First-principles data

Crystal	Symmetry	System	Theory	Remark	Specific surface energy [J/m²]
wurtzite MnO	P63mc	(0001) surface	r2SCAN+U	may be polar	1.44
BiBAsO3(BO3)	P213	(302) surface	r2SCAN	-	0.47
L10 NiFe (201) surface	#123	-	r2SCAN	-	2.56
Zr4W3Mo3Re2	C2/m	(20-3) surface	r2SCAN	-	3.06
GaYCaGeO₆ (111) surface	#4	-	r2SCAN+rVV10	-	1.67
Pd₉Hf₃K₂As₃P₄ (102̄) surface	#6	-	r2SCAN+rVV10	perhaps lowered by a distortion	1.12
SbAs₃Se₆ (101̄) surface	#11	-	r2SCAN+rVV10	-	0.28
Fe5Pt4Au	P4/m	(111) surface	r2SCAN	-	2.07
Cs3CaSn2Br9	Ima2	(100) surface	r2SCAN+rVV10	-	0.18
TaRu₂Si (331) surface	#225	-	r2SCAN	-	1.78
Be₂GeCN₄ (100) surface	#82	-	r2SCAN	-	2.88
Ti₆C₂N (110) surface	#136	-	r2SCAN	-	2.64
Sn₃Ni₂₀B₆ (110) surface	#225	NM calculation	r2SCAN	-	2.11
LaV3O9	C2221	(110) surface	r2SCAN	-	0.44
Ga₃Fe (212) surface	#136	NM calculation	r2SCAN	may be polar	1.52
Ba₂₃PbB₈O₂₄P₈ (112̄2) surface	#156	-	r2SCAN	-	0.64
InTe₃ (0001) surface	#164	-	r2SCAN+rVV10	-	0.13
ThCuCsSe₂S (010) surface	#63	-	r2SCAN	-	0.24
GeP₂N₄ (110) surface	#33	-	r2SCAN+rVV10	may be polar	1.36
NaTlCu12Al16Th2O48	Fm-3	(100) surface	r2SCAN	may be polar	1.73
Mo₃Al₃TlO₁₁ (101̄2) surface	#186	-	r2SCAN	may be polar	1.65
Pb4CuV3O12	P-3	(10-10) surface	r2SCAN	perhaps lowered by a distortion	0.39
AlNb₄ (013) surface	#69	-	r2SCAN	-	2.33
SF₈ (112̄0) surface	#148	-	r2SCAN+rVV10	perhaps lowered by a distortion	0.05
Ga₄Pt₁₇Mg₃ (321) surface	#47	-	r2SCAN	-	1.55
CdIn2GeN4	I-42m	(001) surface	r2SCAN+rVV10	may be polar	1.68
monoclinic Al₂Y₄O₉ (011) surface	-	-	r2SCAN	-	1.42
Ga₄CaBaO₈ (011) surface	#44	-	r2SCAN	-	1.23
CsRu2Si2	I4/mmm	(001) surface, another cut	r2SCAN	-	0.53
SrBa₂As₄ (101) surface	#43	-	r2SCAN+rVV10	-	0.62
Al₂NaRbSi₂ (001) surface	#51	-	r2SCAN	-	0.07
V2Re	I4/mmm	(116) surface	r2SCAN	-	3.60